DFT results

SrMg2GaGe (I4mm) / r²SCAN / L* value: 78 / a* (CIELAB colour): 0.00 / CIELAB b* (+ yellow, − blue): 8 / C*: 8
Bi4O12Ti3 (C2/m) / r²SCAN / formation energy from the elements: -2.26 eV/atom
Na2NiO4Tl (P2/m) / HSE06 / theoretical min. direct gap: 1.44 eV
AlSc3Se6 (Cmc2_1) / r²SCAN / electron effective mass along the a axis: 0.49 m_e / electron effective mass along [010]: 2.0 m_e / electron effective mass along c: 3.0 m_e
Pd2MnIn (Fm-3m) / r²SCAN / electron occupation of the 5p subshell per indium atom: 2.4 / mean energy of the filled indium 5p states measured from the Fermi level: -3.40 eV
CoNa2O10Si4 (P-1) / r²SCAN+U / absolute difference between majority- and minority-spin VBM energies: 0.28 eV / opposite-spin conduction band edge above the CBM: 0.05 eV
AsCuMg (P4/nmm) / r²SCAN / electron occupation of the 3d subshell per copper atom: 9.8 / occupied Cu 3d band center relative to the valence band maximum: -3.74 eV / electron occupation of the 4s subshell per arsenic atom: 1.8 / occupied As 4s band center relative to the valence band maximum: -11.99 eV / electron occupation of the 4p subshell per arsenic atom: 4.7 / occupied As 4p band center relative to the valence band maximum: -4.06 eV
BiSc2Sn3 (I4_1/amd) / r²SCAN / scandium electric field gradient (V_zz): -0.14 ×10²¹ V/m² / asymmetry parameter of the electric field gradient at Sc: 0.49 / modulus of the scandium nuclear quadrupole coupling e²Qq/h: 0.739 MHz / highest zero-field quadrupole resonance frequency of the Sc nuclei: 0.154 MHz / bismuth electric field gradient (V_zz): -36.6 ×10²¹ V/m² / asymmetry parameter of the electric field gradient at Bi: 0.00
Hf2NpSe6 (C2/m), recoil-free γ-ray resonance absorption by neptunium-237 / r²SCAN+rVV10 / isomeric shift of Np referred to NpAl2: -1 mm/s
Na2VO(P2O7) (P21/c) / HSE06 / theoretical E_gap: 4.04 eV
Ge2IrLaRh (P4/nmm) / r²SCAN / width of the hyperbolic region: 0.00 eV / mean ε2 over 800–2500 nm (interband only, no Drude term): 38
Zn4NiSe5 (P1) / r²SCAN / minimum nickel–selenium bond distance d_min: 2.39 Å / minimum zinc–selenium bond distance d_min: 2.44 Å
BeGe2NiO6 (C2/c) / r²SCAN+U / electron band mass: 0.41 m_e
CdFeO8S2 (C2/m) / r²SCAN+U / density of states effective mass for electrons: 0.55 m_e / effective density of states in the conduction band at room temperature: 1e+19 cm⁻³ / energy difference from the first conduction band to the next with the same spin: 0.51 eV / m_dh*: 24 m_e / effective valence band density of states (300 K): 2.9e+21 cm⁻³ / splitting between the top valence band and the next same-spin band: 0.98 eV
BaCu3Ge2 (C2/m) / r²SCAN / average QTAIM atomic volume of Ba: 27.0 Å3 / average QTAIM atomic volume of Cu: 14.4 Å3 / average QTAIM atomic volume of Ge: 22.0 Å3
ZrTiNi2Cu2Al2 (P-4m2) / r²SCAN / electron occupation of the 4d subshell per zirconium atom: 3.3 / mean energy of the filled zirconium 4d states measured from the Fermi level: -2.64 eV / electron occupation of the 3d subshell per titanium atom: 3.0 / mean energy of the filled titanium 3d states measured from the Fermi level: -2.17 eV / electron occupation of the 3d subshell per nickel atom: 8.9 / mean energy of the filled nickel 3d states measured from the Fermi level: -2.08 eV